Calculations on Na2PbI4 (space group Cmmm) with HSE06 yield a calculated band-gap energy of 3.60 eV.